In at the Sn position in tetragonal SnSi₁₁ in P4̄m2 (1 in every 4 substituted) was studied in r²SCAN, where its lattice constant a equals 3.893 Å, its cell length c equals 16.75 Å, its average bond length at the dopant site (4 nearest neighbors) equals 2.561 Å and its per-atom volume change ΔV/V0 equals -0.057 %.